When Ca4In2Te5 [R-3m] is calculated with HSE, the calculated band gap is 0.89 eV.

We ran GW (G₀W₀@r2SCAN) on GeSi2O6 [C2/c] and found that its calculated band gap is 8.59 eV.

When chalcopyrite LiInTe2 is calculated with HSE, the calculated band gap is 2.28 eV. Experimentally, it has a band gap of 1.46 eV (chalcopyrite).

We ran r²SCAN on Na2CdO2 [C2/c] and found that its calculated band gap is 1.45 eV.

We ran HSEsol on InAlS3 [P61] and found that its calculated band gap is 3.46 eV.

We ran GGA-PBE on ZrCo6Ge6 [P6/mmm] and found that its calculated band gap is 0.00 eV.

When LuCd2TaO6 [R3] is calculated with DD-r2SCANH with spin-orbit coupling, the calculated band gap is 5.37 eV.

When CsGaTe2 [C2/c] is calculated with HSE, the calculated band gap is 2.13 eV.

When BeB2N2 [P3m1] is calculated with HSE, the calculated band gap is 2.03 eV.

When Rb2In4O7 [P-31m] is calculated with HSE, the calculated band gap is 3.03 eV.

We ran r²SCAN on YbCrAs [P4/nmm] and found that its calculated band gap is 0.00 eV.

When ZrNbSn [P6_3/mmc] is calculated with r²SCAN, the calculated band gap is 0.00 eV.

We ran GGA-PBE on LaIrH6 [R-3m] and found that its calculated band gap is 2.23 eV.

We ran r²SCAN on VMnP2 [Pmn2_1] and found that its calculated band gap is 0.00 eV.

When Ba2AuTaO6 [I4/mmm] is calculated with HSE, the calculated band gap is 2.36 eV.

We ran an optimally tuned hybrid with spin-orbit coupling on Cs2Hg3Te4 [Ibam] and found that its calculated band gap is 2.09 eV.